Simulation summary

According to transition-state theory on ωB97M-V//PBE0-D3(BJ), the gas-phase reaction HfCp2Cl2 + HF → HfCpFCl2 + CpH (remark: not checked against measurements; the barrier from the reactants' complex may be much higher) has a log10 of the reaction frequency per molecule (s⁻¹) in 100 Pa of co-reactant at 200 °C of -7.3, a log10 of the reaction frequency per molecule (s⁻¹) in 100 Pa of co-reactant at 300 °C of -5.6 and a log10 of the reaction frequency per molecule (s⁻¹) in 100 Pa of co-reactant at 400 °C of -4.4.

According to transition-state theory on r²SCAN-D4//PBE0-D3(BJ), the gas-phase reaction TaF5 + H2S → TaF4(SH) + HF (remark: not checked against measurements; the saddle lies below the separated products; the barrier from the reactants' complex may be much higher) has a log10 of the reaction frequency per molecule (s⁻¹) in 100 Pa of co-reactant at 200 °C of -0.5, a log10 of the reaction frequency per molecule (s⁻¹) in 100 Pa of co-reactant at 300 °C of 0.2 and a log10 of the reaction frequency per molecule (s⁻¹) in 100 Pa of co-reactant at 400 °C of 0.6.

At the transition-state theory on ωB97M-V//PBE0-D3(BJ) level, the gas-phase reaction Rh(C5Me5)(CO)2 + H2 → RhH(CO)2 + C5Me5H (remark: not checked against measurements; the saddle lies below the separated products; oxidative addition wasn't searched) shows a log10 of the reaction frequency per molecule (s⁻¹) in 100 Pa of co-reactant at 200 °C of -14.2, a log10 of the reaction frequency per molecule (s⁻¹) in 100 Pa of co-reactant at 300 °C of -11.1 and a log10 of the reaction frequency per molecule (s⁻¹) in 100 Pa of co-reactant at 400 °C of -8.9.

At the transition-state theory on ωB97M(2)//PBE0-D3(BJ) level, the gas-phase reaction MoF5 + NH3 → MoF4(NH2) + HF (remark: not checked against measurements; the reactants first form a complex; the barrier from the reactants' complex may be much higher) shows a log10 of the reaction frequency per molecule (s⁻¹) in 100 Pa of co-reactant at 200 °C of 1.8, a log10 of the reaction frequency per molecule (s⁻¹) in 100 Pa of co-reactant at 300 °C of 1.9 and a log10 of the reaction frequency per molecule (s⁻¹) in 100 Pa of co-reactant at 400 °C of 1.9.

According to transition-state theory on PBE0-D3(BJ), the gas-phase reaction Ru(thd)2(CO)2 + H2 → RuH(thd)(CO)2 + Hthd (thd: 2,2,6,6-tetramethyl-3,5-heptanedionato) (remark: not checked against measurements; oxidative addition wasn't searched) has a log10 of the reaction frequency per molecule (s⁻¹) in 100 Pa of co-reactant at 200 °C of -11.9, a log10 of the reaction frequency per molecule (s⁻¹) in 100 Pa of co-reactant at 300 °C of -9.0 and a log10 of the reaction frequency per molecule (s⁻¹) in 100 Pa of co-reactant at 400 °C of -7.0.

At the transition-state theory on ωB97M(2)//PBE0-D3(BJ) level, the gas-phase reaction Bi(OEt)3 + H2O → Bi(OH)(OEt)2 + EtOH (remark: not checked against measurements; the barrier from the reactants' complex may be much higher) shows a log10 of the reaction frequency per molecule (s⁻¹) in 100 Pa of co-reactant at 200 °C of -0.7, a log10 of the reaction frequency per molecule (s⁻¹) in 100 Pa of co-reactant at 300 °C of -0.3 and a log10 of the reaction frequency per molecule (s⁻¹) in 100 Pa of co-reactant at 400 °C of 0.0.

At the transition-state theory on ωB97M(2)//PBE0-D3(BJ) level, the gas-phase reaction SnEt4 + HF → SnEt3F + C2H6 (remark: not checked against measurements; the barrier from the reactants' complex may be much higher) shows a log10 of the reaction frequency per molecule (s⁻¹) in 100 Pa of co-reactant at 200 °C of -6.9, a log10 of the reaction frequency per molecule (s⁻¹) in 100 Pa of co-reactant at 300 °C of -5.1 and a log10 of the reaction frequency per molecule (s⁻¹) in 100 Pa of co-reactant at 400 °C of -3.9.

At the transition-state theory on r²SCAN-D4//PBE0-D3(BJ) level, the gas-phase reaction Si5H12 + NH3 → Si(SiH3)3(NH2) + SiH4 (remark: not checked against measurements; the barrier from the reactants' complex may be much higher) shows a log10 of the reaction frequency per molecule (s⁻¹) in 100 Pa of co-reactant at 200 °C of -14.1, a log10 of the reaction frequency per molecule (s⁻¹) in 100 Pa of co-reactant at 300 °C of -10.9 and a log10 of the reaction frequency per molecule (s⁻¹) in 100 Pa of co-reactant at 400 °C of -8.7.

At the transition-state theory on PBE0-D3(BJ) level, the gas-phase reaction Si3H8 + NH3 → SiH2(SiH3)(NH2) + SiH4 (remark: not checked against measurements; the barrier from the reactants' complex may be much higher) shows a log10 of the reaction frequency per molecule (s⁻¹) in 100 Pa of co-reactant at 200 °C of -12.9, a log10 of the reaction frequency per molecule (s⁻¹) in 100 Pa of co-reactant at 300 °C of -10.1 and a log10 of the reaction frequency per molecule (s⁻¹) in 100 Pa of co-reactant at 400 °C of -8.2.

According to transition-state theory on CCSD(T)//PBE0-D3(BJ), the gas-phase reaction Ga(NEtMe)3 + HF → GaF(NEtMe)2 + HNEtMe (remark: not checked against measurements; the reactants first form a complex; the barrier from the reactants' complex may be much higher) has a log10 of the reaction frequency per molecule (s⁻¹) in 100 Pa of co-reactant at 200 °C of 6.7, a log10 of the reaction frequency per molecule (s⁻¹) in 100 Pa of co-reactant at 300 °C of 5.9 and a log10 of the reaction frequency per molecule (s⁻¹) in 100 Pa of co-reactant at 400 °C of 5.3.

At the transition-state theory on r²SCAN-D4//PBE0-D3(BJ) level, the gas-phase reaction GeCl4 + NH3 → GeCl3(NH2) + HCl (remark: not checked against measurements; the barrier from the reactants' complex may be much higher) shows a log10 of the reaction frequency per molecule (s⁻¹) in 100 Pa of co-reactant at 200 °C of -3.8, a log10 of the reaction frequency per molecule (s⁻¹) in 100 Pa of co-reactant at 300 °C of -2.7 and a log10 of the reaction frequency per molecule (s⁻¹) in 100 Pa of co-reactant at 400 °C of -1.9.

At the transition-state theory on ωB97M(2)//PBE0-D3(BJ) level, the gas-phase reaction NbMe5 + H2O → NbMe4(OH) + CH4 (remark: not checked against measurements; the barrier from the reactants' complex may be much higher) shows a log10 of the reaction frequency per molecule (s⁻¹) in 100 Pa of co-reactant at 200 °C of -0.1, a log10 of the reaction frequency per molecule (s⁻¹) in 100 Pa of co-reactant at 300 °C of 0.3 and a log10 of the reaction frequency per molecule (s⁻¹) in 100 Pa of co-reactant at 400 °C of 0.6.